{"formula": "RbNaMg2F6", "sg": "No. 123", "xc": "GGA-PBE", "mass per unit volume [g/cm3]": 3.425, "mean distance to the closest neighbouring atom [Å]": 2.179, "mean bond length at the Rb site for 12-fold coordination [Å]": 2.884, "mean bond length at the Na site for 12-fold coordination [Å]": 2.823}